Simulation summary

DFT (PBEsol) run on SSeSnZn (space group R-3m) (remark: without LO-TO splitting) finished: ω_max(Γ) = 246 1/cm
DFT (PBEsol) run on Ag2Ba3CuO6 (space group C2/m) finished: compression modulus = 101 GPa
hybrid DFT (HSE06) run on AlGaN3Sc (space group I4mm) finished: computed bandgap = 1.96 eV
hybrid DFT (HSE06) run on GaO6RuSr2 (space group Fm-3m) (remark: not the ground state) finished: conduction-band effective mass = 1.12 m₀
DFT (LDA) run on Y3ScPt4Sb4 (space group P-43m) finished: polycrystalline shear modulus in the Voigt-Reuss-Hill approximation = 56.91 GPa, Hill-averaged Young's modulus = 147.6 GPa, frequency of the highest optical mode at Γ in the computed cell = 237.4 1/cm, E_mix (ref. YPtSb and ScPtSb, both F-43m) = 6.824 meV/atom, Poisson's ratio from the Hill-averaged bulk and shear moduli = 0.297, polycrystalline P-wave velocity = 4.454 km s⁻¹
DFT (r2SCAN) run on AuTiZr2 (space group P4/mmm) finished: compression modulus = 120 GPa
DFT (LDA) run on Cs3Li3P2 (space group R-3m) finished: formation energy from the elements = -0.50 eV atom⁻¹
DFT (r2SCAN) run on CZr2 (space group P-3m1) finished: average volume per atom = 17.5 Å^3/atom
MACE-MPA-0 (machine-learned potential) run on As2Ga3N (space group P3m1), ε_biax = +2.4% in the (10-10) plane (remark: without LO-TO splitting) finished: ω_max(Γ) = 493 1/cm
SCAN run on K2NbO6Sn (space group Fm-3m) finished: DOS near EF (about ±0.2 eV) = 0.507 states/eV per atom
DFT (PBEsol) run on MgPt2Sc2 (space group Immm) (remark: without LO-TO splitting) finished: ω_max(Γ) = 360 1/cm
EAM (force field) run on Mo2TaTi (space group Pmmm) finished: lowest q = 0 optical phonon frequency ν_opt (minus sign if imaginary) = 112.8 1/cm
optB88-vdW run on MgCd7SSe7 (space group P3m1) finished: computed minimum vertical band gap = 0.616 eV
DFT (PBEsol) run on Mg3O4Zn (space group R-3m), uniaxial [1-100] strain of -0.8% finished: computed bandgap = 3.26 eV
MACE-MPA-0+D3(BJ) (machine-learned potential) run on Cs2SiGeH6 (space group Pm) (remark: doubtful: it relaxed to a cell whose proportions differ from the given one's by over 8%) finished: lowest q = 0 optical phonon frequency ν_opt (minus sign if imaginary) = 38.69 1/cm
MACE-MPA-0 (machine-learned potential) run on C2Cr2Nb (space group R-3m) finished: elastic stiffness coefficient c44 = 61.61 GPa, Poisson's ratio from the Hill-averaged bulk and shear moduli = 0.315, polycrystalline P-wave velocity = 7.332 km s⁻¹, polycrystalline shear wave velocity = 3.812 km s⁻¹, elastic-constant Debye temperature TD = 580.3 K